Compound & Space group & System & Theory & Result \\
\hline
AlSc & Pm$\bar{3}$m & vacancy-assisted K migration, substitutional on the Sc site, paired with V_Sc & DFT (r2SCAN) & q$_{Bader}$(K) at the transition state 0.53 e; local magnetic moment on K in the transition state 0 μB; saddle-point relaxation volume 14.5 Å^3; shortest K–Al separation in the transition-state geometry 3.00 Å; shortest K–Sc separation in the transition-state geometry 3.13 Å \\
Nb & Im$\bar{3}$m & point defect $\mathrm{K_{Nb}}$ & DFT (r2SCAN) & Bader charge on K 0.44 e; local magnetic moment on K 0 μB; relaxation volume 11.6 Å^3; nearest K–Nb separation 3.03 Å \\
Mo3Si & Pm-3n & K on Mo's site & DFT (r2SCAN) & Bader charge on K 0.37 e; local magnetic moment on K 0 μB; relaxation volume 7.8 Å^3; nearest K–Mo separation 2.44 Å; nearest K–Si separation 2.80 Å \\
HfN & Fm$\bar{3}$m & vacancy-assisted K migration, substitutional on the Hf site, paired with V_Hf & DFT (r2SCAN) & q$_{Bader}$(K) at the transition state 0.56 e; local magnetic moment on K in the transition state 0 μB; saddle-point relaxation volume 10.0 Å^3; shortest K–N separation in the transition-state geometry 2.34 Å; shortest K–Hf separation in the transition-state geometry 2.47 Å \\